{"compound": "tetragonal In1 N4 Sc2 Y1", "space_group": "I4̄m2", "method": "PET-OMat-S (machine-learned potential)", "lowest zone-centre optic mode frequency (negative when imaginary) [1/cm]": 116.5}
{"compound": "cubic WO₃", "system": "biaxially strained by +3% in the (001) plane", "method": "PET-OMat-S (machine-learned potential)", "lowest zone-centre optic mode frequency (negative when imaginary) [1/cm]": -237.8}
{"compound": "antifluorite K₂Te", "system": "[001]–[110] shear strain: +3.6%", "method": "DFT (PBE)", "lowest zone-centre optic mode frequency (negative when imaginary) [1/cm]": 94.66, "one-third of the trace of the high-frequency dielectric tensor": 3.480, "n_avg (long-wavelength limit, mean over directions)": 1.865}
{"compound": "MgAlCH", "space_group": "P4/mmm", "system": "+1.5% uniaxial strain along [110], other dimensions held", "method": "DFT (PBEsol)", "lowest zone-centre optic mode frequency (negative when imaginary) [1/cm]": 181.0}
{"compound": "tetragonal Cu2 Ge1 Te4 Zn1", "space_group": "I4̄2m", "system": "+3% strain applied along the [001] axis", "method": "PET-OMat-S (machine-learned potential)", "lowest zone-centre optic mode frequency (negative when imaginary) [1/cm]": 51.24}
{"compound": "PbSrHf2O6", "space_group": "P4mm", "system": "on the lattice of PbSrTi2O6", "method": "SevenNet-0 (machine-learned potential)", "lowest zone-centre optic mode frequency (negative when imaginary) [1/cm]": -73.14}
{"compound": "WZ AlAs", "system": "-2.4% strain applied along the [112̄0] axis", "method": "DFT (PBEsol)", "lowest zone-centre optic mode frequency (negative when imaginary) [1/cm]": 65.28, "one-third of the trace of the high-frequency dielectric tensor": 9.512, "expt.": "unstrained AlAs (sphalerite, F-43m): electronic permittivity = 8.16 (extrapolated to high frequency)"}
{"compound": "orthorhombic ordered Ta₀.₅Nb₀.₅P", "space_group": "Pmm2", "method": "PET-OMAD-S (machine-learned potential)", "lowest zone-centre optic mode frequency (negative when imaginary) [1/cm]": 123.5}